Computed values

With PBEsol, we obtain for SnSiGe2 (Cm, #8) ((100) in-plane biaxial strain of -2%) a lattice constant a of 13.74 Å, a lattice constant b of 4.037 Å, a lattice constant c of 11.45 Å, a density of 5.033 g/cm³, a mean distance to the nearest neighbour of 2.464 Å and a shortest distance from Sn to its first shell of neighbours of 2.560 Å.